double perovskite Ca2FeReO6 / r²SCAN / net moment: 0.3 μB/atom; vs experimental value: saturation moment per atom 0.24 μB (double perovskite)
Ba7CaNb4V4O24 (space group Cm) / r2SCAN+U / net moment: 0.0 μB/atom
MnCo5Al4 (space group R-3m) / r²SCAN (remark: the magnetic order is undecided) / net moment: 0.0 μB/atom
Pd15AgSn4 (space group P4/mmm) / r²SCAN / net moment: 0.0 μB/atom
SO3 (space group P2_1/c) / r2SCAN+rVV10 / net moment: 0.0 μB/atom
Y15ScAu16 (space group Fm-3m) / PBEsol / net moment: 0.0 μB/atom
Ag16BiMg7O32 (space group I-4) / PBEsol / net moment: 0.0 μB/atom
1T-Nb2CS2 / vdW-DF3-opt2 / net moment: 0.0 μB/atom
DyNiGa2 (space group Cmcm) / r²SCAN (remark: 4f moments left out) / net moment: 0.0 μB/atom
NdHf2F11 (space group Ibam) / r²SCAN (remark: 4f moments left out) / net moment: 0.0 μB/atom
Zn15SnSi16As16P16 (space group C2) / HSEsol / net moment: 0.0 μB/atom
SmFe4Al8 (space group I4/mmm) / r²SCAN (remark: 4f moments left out; the magnetic order is undecided) / net moment: 0.6 μB/atom